Simulation summary

Compound & Case & Theory & Remark & ⁶⁷Zn quadrupole coupling constant (C_Q) [MHz] \\
\hline
amorphous In-Zn oxide (In:Zn = 1:2) & Zn atom (bonded to 4 O; 3.22 Å from the defect) (the lower in coupling of 2 such) at an O vacancy (charge 0; the missing O was bonded to 2 In and 2 Zn; nearest metals In at 1.7 Å, Zn at 2.1 Å, Zn at 2.4 Å, In at 2.6 Å and Zn at 3.2 Å) & HSE06 on r2SCAN geometries & such values missed their lab check; a learned potential made the glass; it may ionize in a larger cell; the sign means little, as η is near 1 & -19.6 \\
amorphous multicomponent oxide with In, Ga and Zn cations in a mole ratio of 2:1:2 & Zn atom (bonded to 5 O at 1.97 to 2.23 Å), melt-quench model no. 6, without defects & LAK on r2SCAN geometries & such values missed their lab check; a learned potential made the glass & -19.3 \\